First-principles data

an O vacancy near the interface of a SiO<sub>2</sub> layer on the polar faces of Al<sub>0.25</sub>Ga<sub>0.75</sub>N (3.0 Å into the amorphous SiO2 from interface 1, the metal face, (0001), of Al0.25Ga0.75N against SiO2, total charge 0, reaction: Si-Si + H2O → Si-OH + H-Si) was studied in HSE06 (remark: one path at one site in one model; may include a change elsewhere in the stack; more than one step, with one saddle converged; not checked against measurements), where its apparent reaction barrier measured from the isolated neutral site and gaseous H<sub>2</sub>O equals 2.23 eV.